First-principles data

| Compound | Symmetry | Case | Theory | IP [eV] |
|---|---|---|---|---|
| K4P2S6·4H2O | P21/c, No. 14 | (001)-oriented surface, 2 H termination above SO and S, from the bulk band edges | HSE06 hybrid DFT | 5.55 |
| Ir3LaSi7 | R-3c, No. 167 | (0001)-oriented surface, 3 Si termination above Ir3Si, from the bulk band edges | r2SCAN meta-GGA | 5.04 |
| Ca2O6PtRh | C2/m, No. 12 | (001)-oriented surface, O termination above Pt, from the bulk band edges | HSE06 hybrid DFT | 7.61 |
| Ca2Ge | Pnma | (100) surface, ending in Ca over Ca and 2 Ge, from the bulk band edges | r2SCAN meta-GGA | 2.38 |
| Cd4SSe2Te | I-42m, No. 121 | (110)-oriented surface, Cd2TeS termination above Cd, from the bulk band edges | HSE06 hybrid DFT | 6.16 |
| B6Ba2O12Zn | P-1, No. 2 | (-113)-oriented surface, O termination above O and O, from the bulk band edges | r2SCAN meta-GGA | 6.70 |
| AsLa3O3 | C2/m, No. 12 | (10-2)-oriented surface, LaO3 termination above La, from the bulk band edges | r2SCAN meta-GGA | 2.78 |
| neptunium tetrachloride (NpCl4) | I41/amd, No. 141 | (100)-oriented surface, Cl termination above NpCl2, from the bulk band edges | r2SCAN+rVV10 | 7.71 |
| zinc selenite (ZnSeO3) | Pbca, No. 61 | (001)-oriented surface, O termination above Zn, from the bulk band edges | HSE06 hybrid DFT | 7.74 |
| O3TaZn | P-1, No. 2 | (001)-oriented surface, O termination above TaO, from the bulk band edges | HSE06 hybrid DFT | 6.61 |
| half-Heusler ScPdSb | F-43m | (100) surface, ending in half a plane of Pd over ScSb, from the bulk band edges | r2SCAN meta-GGA | 3.83 |
| CaNb2O11P2 | C2/c, No. 15 | (100)-oriented surface, half a plane of CaO termination above O, from the bulk band edges | r2SCAN meta-GGA | 6.53 |
| S4SnSr3 | I4/mmm, No. 139 | (001)-oriented surface, SrSnS2 termination above Sr2S2, from the bulk band edges | HSE06 hybrid DFT | 4.15 |
| linnaeite (tricobalt tetrasulfide) | - | (111)-oriented surface, half a plane of Co termination above S, from the bulk band edges | r2SCAN meta-GGA | 5.93 |
| O4TaV | P2/c, No. 13 | (010)-oriented surface, 2 O termination above V, from the bulk band edges | HSE06 hybrid DFT | 6.48 |
| Ca4GeN4 | P21/c, No. 14 | (001)-oriented surface, Ca termination above N, from the bulk band edges | HSE06 hybrid DFT | 2.59 |
| Ba8Hf3Sb4O24 | I4/mmm | (112) surface, ending in half a plane of Sb over Ba4O12, from the bulk band edges | r2SCAN meta-GGA | 5.21 |
| F11Rh2Sr | I4/mcm, No. 140 | (110)-oriented surface, 4 F termination above Rh2F3 (out of Rh2F4) and 4 F, from the bulk band edges | r2SCAN meta-GGA | 8.79 |
| Ag2Al2S3Te | C2, No. 5 | (001)-oriented surface, S termination above Al, from the bulk band edges | HSE06 hybrid DFT | 6.66 |
| fluoralforsite (barium fluoride phosphate) | - | (11-20)-oriented surface, half a plane of Ba4F2 termination above O, from the bulk band edges | HSE06 hybrid DFT | 6.18 |
| Al2Ca3O8Ti | P21, No. 4 | (100)-oriented surface, half a plane of O termination above 2 O, from the bulk band edges | r2SCAN meta-GGA | 6.45 |
| Cu2GeS2Se2Zn | Fmm2, No. 42 | (100)-oriented surface, half a plane of Cu2S2 termination above ZnGeSe2, from the bulk band edges | r2SCAN meta-GGA | 5.38 |
| La2S2Te | P-3m1, No. 164 | (0001)-oriented surface, S termination above La, from the bulk band edges | r2SCAN+rVV10 | 5.87 |
| BaPt2S3 | P41212, No. 92 | (100)-oriented surface, Pt termination above S, from the bulk band edges | r2SCAN meta-GGA | 4.61 |